Simulation summary

Task: estimate the PBEsol ΔSCF on r2SCAN+rVV10 geometries result for a C atom (in C5HF6O2, which has no bond to the surface; bonded to O and 2 C; one of 2 alike) of reacted hexafluoroacetylacetone (enol) (split into C5HF6O2 (with no bond to the surface) and H (on N)) on NH2/NH3-terminated AlN(0001) (3:1, one adsorbate on each top Al atom) (adsorption density 1.00 nm⁻²) (remark: not checked against measurements; the slab has an unscreened polarization field; other products may be lower).
Answer: core-level C 1s binding-energy shift (relative to C bonded to O and 2 C in gaseous Hhfac, a mean over 2 such atoms) -3.47 eV

Task: estimate the r2SCAN ΔSCF on r2SCAN+rVV10 geometries result for a C atom (bonded to H, 2 C and Hf; one of 5 alike) of intact adsorbed HfCp(NMe2)3 on fluorine-passivated Si(100)-2×1 surface with a single F on every dimer atom (adsorption density 0.85 nm⁻²) (remark: not checked against measurements; partly dissociated, with a bond stretched by over 18%; at best metastable, as a reacted form is lower).
Answer: C 1s core-level shift with respect to C bound to H, 2 C and Hf in gas-phase CpHf(NMe2)3 0.64 eV, initial-state part of the C 1s shift (relative to C bonded to H, 2 C and Hf in gaseous HfCp(NMe2)3) 1.59 eV and screening contribution to the C 1s CLS vs. C bonded to H, 2 C and Hf in gas-phase CpHf(NMe2)3 -0.95 eV

Q: What does all-electron r2SCAN ΔSCF on r2SCAN+rVV10 geometries give for a C atom (bonded to H and 2 C; C-C 1.35 to 1.46 Å; one of 2 alike) of gaseous cyclopentadiene (CpH) (single molecule in vacuum)?
A: The C 1s core-level shift with respect to C bound to 4 H atoms in gaseous CH4 is -0.53 eV.

Task: estimate the RPBE ΔSCF on r2SCAN+rVV10 geometries result for a C atom (in C9H24NO3Si, which has no bond to the surface; bonded to 3 H and C; one of 3 alike) of reacted (3-aminopropyl)triethoxysilane (turned into C9H24NO3Si (with H from the slab, with no bond to the surface)) on H_fcc/Ru(0001) at θ_H = 1 (adsorption density 0.63 nm⁻²) (remark: not checked against measurements; other products may be lower; the hole is probably overscreened in this small cell).
Answer: core-level C 1s binding-energy shift (relative to C bonded to 3 H and C in gaseous APTES, after adding the adsorbate-free surface's work function) -0.07 eV

Q: What does RPBE ΔSCF on r2SCAN+rVV10 geometries give for a C atom (bonded to O and 2 C, and to Cu of the surface; C-O 1.32 Å, C-C 1.39 to 1.52 Å, C-surface Cu 2.28 Å) of intact adsorbed hexafluoroacetylacetone (enol) on bare Cu(100) slab (adsorption density 0.99 nm⁻²) (remark: not checked against measurements)?
A: The core-level C 1s binding-energy shift (relative to C bonded to O and 2 C in gaseous Hhfac, 1.23, 1.43 and 1.54 Å from its heavy neighbours, after adding the adsorbate-free surface's work function) is -4.08 eV.

Task: estimate the HSE06 ΔSCF on r2SCAN+rVV10 geometries result for a C atom (in C10H25HfN2O; bonded to 3 H and N; C-N 1.44 Å) of the adsorbed product of the step O-Hf(NEtMe)3* + tBuOH → O-Hf(NEtMe)2(OtBu)* + HNEtMe (earlier: Hf(NEtMe)4 binds at O-H and loses NEtMe as HNEtMe) on low-cristobalite SiO2 (101) facet terminated by single silanols at 4.9/nm² (adsorption density 0.61 nm⁻²) (remark: not checked against measurements; the product may have lower forms).
Answer: carbon 1s core-electron binding-energy shift relative to C bonded to 3 H and N in gaseous Hf(NEtMe)4, averaged over 4 such atoms -0.18 eV

Task: estimate the r2SCAN ΔSCF on r2SCAN+rVV10 geometries result for a C atom (bonded to 2 C and O) of intact adsorbed hexafluoroacetylacetone (enol) on clean monoclinic HfO2(001) surface (adsorption density 0.95 nm⁻²) (remark: not checked against measurements; the surface is metastable, as it has a lower form; at best metastable, as a reacted form is lower; a bond of the surface opens).
Answer: C 1s binding energy shift relative to C bonded to O and 2 C in gas-phase Hhfac (heavy-atom neighbors at 1.23, 1.43 and 1.54 Å) -1.90 eV, initial-state part of the C 1s shift (relative to C bonded to O and 2 C in gaseous Hhfac, 1.23, 1.43 and 1.54 Å from its heavy neighbours) -0.56 eV and final-state (screening) part of the C 1s shift (relative to C bonded to O and 2 C in gaseous Hhfac, 1.23, 1.43 and 1.54 Å from its heavy neighbours) -1.34 eV

Q: What does HSE06 ΔSCF on r2SCAN+rVV10 geometries give for a C atom (bonded to 3 H and N; C-N 1.46 Å; one of 7 alike) of intact adsorbed Ti(NMe2)4 on clean monoclinic ZrO2(-111) surface (adsorption density 0.75 nm⁻²) (remark: not checked against measurements)?
A: The C 1s BE shift, ref. C bonded to 3 H and N in gaseous Ti(NMe2)4, averaged over 8 such atoms is -0.52 eV.